formula & space group & system & functional & remark & result \\
\hline
diamond (carbon) & - & platinum substitutional (Pt$_{\mathrm{C}}$), M$_{tot}$ = 0 μ_B at q = 0, M$_{tot}$ = 1 μ_B at q = -1, metastable state at q = -1 & DD-r²SCAN & the spin is unsure; such values missed their lab check & spectral width of the emission at T = 0 K (e⁻ capture, initial q = 0) 0.16 eV; spectral width of the emission at T = 0 K (h⁺ capture, initial q = -1) 0.20 eV \\
regular Hf-O bond near the boundary between an amorphous HfO$_{2}$ layer and its amorphous SiO$_{2}$ underlayer (model 2) & - & 0.9 Å into the amorphous HfO2 from interface 1, total charge 0, reaction: among the atoms of Hf-O + H2, a step that breaks Hf-O and H-H and forms Hf-O, Hf-H, Hf-O and O-H & hybrid DFT (HSE06) & one path at one site in one model; a more direct path may be much lower; may include a change elsewhere in the stack; not checked against measurements & activation energy of the forward reaction 0.56 eV \\
zirconium monocarbide & Fm$\bar{3}$m, cubic & chromium at an interstitial site (Cr$_{\mathrm{i}}$) & RPBE on r²SCAN geometries & not checked against measurements & E$_{sol}$(Cr) vs. bulk Cr 5.88 eV \\
β-Si$_{3}$N$_{4}$(0001) with NH$_{2}$ and NH coverages of 6.0 and 6.0 nm⁻² & - & band of the N-H stretch of hydrogen-bonded NH bonded to two Si (one mode per cell) at the reacting site after the step N-H* + HfBr4 → N-HfBr3* + HBr, cell area 1.5 nm² & rev-vdW-DF2 & not checked against measurements; the product may have lower forms & surface-normal component of the infrared intensity per cell 41 km/mol \\
h-boron nitride & P6$_{3}$/mmc, hexagonal & nitrogen-on-boron antisite (N$_{\mathrm{B}}$), total spin moment of 0 μB in the +2 charge state and 1 μB in the +1 charge state & DD-r²SCAN & such values missed their lab check & spectral width of the emission at T = 0 K (e⁻ capture, initial q = +2) 0.65 eV \\
HfC & Fm-3m & (111) surface, 16.1 Å slab, relaxed in the 1×1 cell, cut between atomic planes 1.34 Å apart, with Hf outermost on one side and C on the other, on the side cut with Hf outermost, for the C atom 1.15 Å below the outermost atom & DFT (r2SCAN) & r2SCAN probably overstates the clean faces' magnetism; may depend on the slab's thickness & atomic displacement along the outward surface normal from the bulk-truncated position 0.06 Å; in-plane displacement from the bulk position 0.00 Å; partial charge from Bader analysis -2.15 e; d$_{min}$(C-Hf) 2.217 Å; atomic magnetic moment 0.00 μ_B \\
monoclinic zirconium oxide & - & iridium-for-zirconium substitution (Ir$_{\mathrm{Zr}}$), total spin moment of 2 μB in the +1 charge state and 1 μB in the 0 charge state & DFT (r2SCAN) & the spin is unsure; the host also self-traps holes; such energies were too low in their lab check & vertical emission energy for radiative capture of a hole by the defect in charge state 0 0.51 eV; vertical absorption energy for exciting a valence band electron to the defect at charge +1 1.99 eV \\
H$_{2}$(ads) → 2 H(ads) on Al/Ir-terminated IrAl(110), CH$_{3}$ precoverage 8.8 nm⁻² & - & surface cell area 1.02 nm² & RPBE//rev-vdW-DF2 & the barrier may be too low, as DFT didn't follow the whole path & transition-state energy relative to the adsorbed reactant 1.69 eV; E$_{a}$,rev (from separately adsorbed products) 2.05 eV; apparent activation energy relative to the gas-phase reactant 1.70 eV \\
amorphous ternary oxide containing indium and zinc in a mole ratio of 2 to 1 & - & In atom (bonded to 6 O; 3.63 Å from the defect) at interstitial H (charge -1; as H on metal; nearest metals Zn at 2.0 Å, In at 2.0 Å, Zn at 2.0 Å, Zn at 2.3 Å and Zn at 3.1 Å) & DFT (r2SCAN) & not checked against measurements; a learned potential made the glass; it may ionize in a larger cell; usually not the lowest form at this charge; without the cell's charged background, about 0.2 eV higher per unit of positive charge; with the core hole its sign may differ & initial-state indium 1s core-electron binding energy minus its mean value in the film without defects -0.78 eV; In 1s BE shift (initial state only, same atom, defective minus pristine) -0.11 eV \\
monoclinic hafnium dioxide & - & aluminum–aluminum complex (Al$_{\mathrm{Hf}}$–Al$_{\mathrm{Hf}}$), M$_{tot}$ = 0 μ_B at q = 0, M$_{tot}$ = 1 μ_B at q = -1, metastable state at q = -1 & DFT (r2SCAN) & one charge is never the lowest (negative U) & generalised configuration coordinate offset ΔQ between the 0 and -1 charge states 4.75 amu^½ Å; maximum displacement of any atom between the q = 0 and q = -1 geometries 0.51 Å \\
amorphous multicomponent oxide with In, Ga and Zn cations in a mole ratio of 1:3:2 & - & Zn atom (bonded to 4 O at 1.88 to 2.04 Å), sample 8, generated by quenching, no defect introduced & LAK on r²SCAN geometries & such values missed their lab check; a learned potential made the glass & ⁶⁷Zn quadrupole coupling C_Q (eQV_zz/h) -24.6 MHz \\
zinc(II) sulfide & P6$_{3}$mc, hexagonal & wurtzite phase, under uniaxial tensile stress in the [10$\bar{1}$0] direction & RPBE & - & tensile stress (true) at 1% extension 0.84 GPa; tensile stress (true) at 2.5% extension 2.07 GPa; tensile stress (true) at 5% extension 4.07 GPa; tensile stress (true) at 7.5% extension 5.91 GPa; tensile stress (true) at 10% extension 7.42 GPa; tensile stress (true) at 12.5% extension 8.30 GPa \\
4H-carborundum & P6$_{3}$mc, hexagonal & silicon-on-carbon antisite neighboring a vanadium-for-silicon substitution, 4H polytype, charge +2, spin 1/2, on the hexagonal site of C and the hexagonal site of Si, about Cs symmetry, nucleus: C with 4 Si at 1.84 to 1.89 Å, 3.68 Å from the atom with the most spin, mean of 2 alike & PBEsol on HSE06 geometries & - & ¹³C Fermi contact term a 6.29 MHz; anisotropic ¹³C HFC A$_{aniso}$ (A∥ = A$_{iso}$ + 2A_aniso) 0.82 MHz; integrated spin magnetization in the atom's Voronoi volume 0.005 electrons \\
reaction Hf(CH3)2Cp2* + H* → Hf(CH3)Cp2* + CH4* on Si-terminated HfSi(210) (axes b < c < a) & - & - & optB88-vdW//rev-vdW-DF2 & the same calculation in rev-vdW-DF2 missed its lab check; the saddle is only one stage's, and another may be higher; DFT didn't follow the whole path & activation energy relative to the separately adsorbed reactants 1.58 eV \\
hydroxylated wurtzite ZnO(10$\bar{1}$0) bearing terminal OH, bridging OH and H$_{2}$O at 3.0, 3.0 and 3.0 per nm² respectively & - & surface O atom (bonded to 3 Zn, and to Zn of the adsorbate; 1.6 Å below the adsorbate-free surface's top heavy atom) beside the adsorbed product of the step O-H* + ZnEt2 → O-ZnEt* + C2H6, adsorbate coverage of 0.75 per nm² & PBEsol ΔSCF on r²SCAN+rVV10 geometries & its lab check passed, but had no case like this; the product may have lower forms & O 1s BE (vs. E$_{vac}$ of the adsorbate-free surface, one-point calibration to experiment) 535.29 eV; binding energy offset of the oxygen 1s photoemission peak from the substrate's own peak 0.24 eV \\
tetragonal (P42/nmc) HfO$_{2}$ co-doped with 3.12 at.% Sr and 3.12 at.% W (cation basis) & - & fully relaxed Hf$_{30}$SrWO$_{64}$ supercell, one special quasi-random structure & DFT (PBEsol) & not checked against measurements; the tetragonal cell is distorted, and is tetragonal only on average & calculated band gap (counting any defect levels) 2.98 eV \\